Computed values

LAK on r²SCAN geometries predicts that an O atom (bonded to 1 In, 1 Ga and 2 Zn; 3.30 Å from the defect) at an O vacancy (charge +2; the missing O was bonded to 1 In and 2 Ga; nearest metals In at 2.5 Å, Ga at 2.6 Å, Ga at 2.8 Å, Zn at 3.3 Å and Zn at 3.3 Å) in low-density amorphous InGaZnO$_4$ (4.75 g/cm³) (remark: such values missed their lab check; a learned potential made the glass; the sign means little, as η is near 1) has a C_Q(¹⁷O) of -2.28 MHz.

LDA predicts that zb-ZnO:Sr with Sr on 8.33% of cation sites (stress-free, one quasi-random Zn44Sr4O48 cell) (remark: not checked against measurements) has a unit-cell parameter a of 4.556 Å.

RPBE gives W ad-cluster of 4 atoms on Al(111) (lowest form found, unreacted with the surface) (remark: the same calculation in r2SCAN+rVV10 missed its lab check; rests on an intact structure that is metastable against reacting with the surface) an energy released per atom when isolated adatoms aggregate into the cluster (positive if exothermic) of 1.76 eV, an adatom detachment energy (one atom, final state an isolated adatom) of 2.16 eV, an energy per atom relative to the bulk metal of 2.28 eV and a cluster binding energy per atom with respect to atoms in vacuum (> 0 if bound) of 5.38 eV.

LDA gives Ba-doped SrTiO$_3$ perovskite (4 Ba replacing Sr per 8 f.u.) (one quasi-random cell, (110) film at +2% biaxial strain, space group Cc, pseudocubic axes a ≤ b, single domain at 0 K and fixed strain) (remark: the same calculation in r2SCAN+rVV10 missed its lab check; for one orientation of the dopants; the cell is polar, so this may be a frozen ferroelectric's response; omits the quantum motion that keeps real SrTiO3 non-polar) an average static permittivity ⟨ε$_s$⟩ of 118, a total (electronic + ionic) out-of-plane dielectric constant of 133, a static dielectric constant ε$_0$ in the a direction of 148, a static relative permittivity along the b axis of 148 and a total (ionic + electronic) dielectric constant in the c direction of 56.8.

ωB97M-V//r²SCAN+rVV10 predicts that NF$_3$/a-SiO$_2$ (dried surface, strained exposed Si, 1.4 free OH nm⁻²) (coverage 0.69 per nm², intact) (remark: the same calculation in r2SCAN+rVV10 missed its lab check; one small patch, and a learned potential made the glass; the surface is metastable, as it has a lower form; at best metastable, as a reacted form is lower in r2SCAN+rVV10) has an adsorption energy, negative when adsorption is favourable of -0.34 eV.

scalar-relativistic r²SCAN predicts that the Sc–Y pair (neutral atoms, isolated) (lowest electronic state found, spin-unrestricted) has a ⟨S^2⟩ at 1.2 Å separation of 6.01, a ⟨S^2⟩ at 1.3 Å separation of 6.01, a ⟨S^2⟩ at 1.4 Å separation of 6.01, a ⟨S^2⟩ at 1.5 Å separation of 6.01, a ⟨S^2⟩ at 1.6 Å separation of 6.02 and a ⟨S^2⟩ at 1.8 Å separation of 0.00.

r²SCAN-D4/SMD//B3LYP-D4 with no outer waters predicts that the aqueous half-reaction [RuO2F3(H2O)]⁻ + 2 H⁺ + 2 e⁻ ⇌ [RuF3(OH)2(H2O)]⁻ (remark: the same calculation in ωB97M-V/SMD missed its lab check; the method's mean absolute error on like measurements is 0.26 V) has a standard electrode potential relative to the standard hydrogen electrode (SHE) of 0.83 V.

rev-vdW-DF2//r²SCAN+rVV10 predicts that the reaction [C2H5O]* + HfCp(NMe2)3 → NMe2* + [C2H5O]Hf(C5H5)(NMe2)2 (HfCp(NMe2)3 = (cyclopentadienyl)tris(dimethylamido)hafnium) at a full inhibitor layer of ethanol (bound by EtOH + OH* → C2H5O* + H2O; 5.9 per nm²), less one molecule per cell, on amorphous HfO$_2$ film surface with an areal OH density of 6.7/nm² (1.19 nm² cell) (remark: not checked against measurements; one patch of a glass that a learned potential made; other bonds change too; the separated products may be too high) has an E(separated products) − E(separated reactants) of 0.20 eV.

PBEsol on r²SCAN+rVV10 geometries gives a free-standing (100) film of 6 cation layers cut from monoclinic (P21/c) Hf0.5Zr0.5O2 (Hf and Zr in alternate planes, with 1 NH3 taken up on each face per 27 Å² cell) (remark: not checked against measurements) a γ$_{surf}$ (mean of both faces, relative to the crystal and free NH3 at 0 K) of 0.8 J m-2, an E$_{rel}$ w.r.t. monoclinic P21/c bulk and NH$_3$(g) at 0 K of 230.3 meV per cation and an integral adsorption energy per NH$_3$, starting from the uncovered film (negative for exothermic uptake) of -1.524 eV.

r²SCAN+rVV10 predicts that N$_2$H$_4$ adsorbate on θ-TaN(0001) with 100% NH occupancy of the next N layer sites (coverage 1.12 per nm², intact) (remark: an idealized termination) has an energy cost of deforming the surface to its adsorbed geometry of 0.04 eV, an adsorbate distortion energy of 0.00 eV, an interaction term of the adsorption energy, with adsorbate and surface in their deformed geometries of -0.40 eV, a nonlocal vdW term of the adsorption energy of -0.18 eV, a zero-point vibrational energy difference upon adsorption of 0.04 eV and a highest harmonic wavenumber of the adsorbate of 3547 cm-1.

rev-vdW-DF2//r²SCAN+rVV10 predicts that the reaction Sc* + 3 F* + HCl(g) → Sc vacancy + ScF2Cl(g) + HF(g) at a top Sc atom (originally bonded to 5 F) on ScF$_3$(100) slab at its fivefold-coordinated site (1.62 nm² cell) (remark: r2SCAN+rVV10 missed its lab check on which materials etch; the vacancy's form may be peculiar to r2SCAN+rVV10) has a ΔE$_{overall}$ per atom removed of 5.20 eV.

r²SCAN predicts that the Σ21 (111) twist grain boundary in fluorite CoSi2 has a shortest Co-Co contact of 2.67 Å, a minimum Co-Si distance of 2.17 Å and a shortest Si-Si contact of 2.27 Å.

r²SCAN+rVV10 + harmonic transition-state theory on rescaled r²SCAN geometries and vibrations gives H migration by the interstitial mechanism in Ru [P63/mmc] (no tunneling, in the slowest direction, within the (001) plane) (remark: the same calculation in r2SCAN missed its lab check on activation energies) a log10 diffusivity (m²/s, T = 100 °C) of -16.3, a log10 diffusivity (m²/s, T = 400 °C) of -11.7, a log10 diffusivity (m²/s, T = 800 °C) of -9.6, an apparent activation energy of the diffusion coefficient at 400 °C of 0.76 eV and a log₁₀[D₀/(m² s⁻¹)] at 400 °C of -6.0.

LC-ωPBE-D3(BJ)/SMD//B3LYP-D4 gives the aqueous cleavage of the Si-O bond of Si(OPO(OH)2)(OSiH3)2-OSiH3 (a cluster model of SiO2) by acid hydrolysis with H3O⁺ (3 further explicit waters, etchant at 1 mol/L, associative path) (remark: this method missed its lab check; probably too high, as the hydronium must stay beside the bond) a ΔG‡ at 25 °C (maximum rise in G from the reactants or any prior minimum) of 67.3 kJ/mol and a log10(k$_{Eyring}$/s⁻¹) per bond at 25 °C with 1 mol/L etchant of 1.0.

HSE06//r²SCAN+rVV10 predicts that the reaction HF(g) → HF(surface, split or whole) on hydroxylated bixbyite In2O3(111), with 3.4 bridging OH per nm², after adsorbing 0.6 HF per nm² (1.78 nm² cell) (remark: not checked against measurements) has an average reaction energy from zero to this coverage of -1.38 eV.

RPBE//rev-vdW-DF2 predicts that SiBr$_3$Cl(ads) → SiBr$_3$(ads) + Cl(ads) on Si-terminated Mo$_3$Si(110) (remark: not checked against measurements) has a reaction energy relative to isolated adsorbed species, without coadsorbate interactions of -1.13 eV.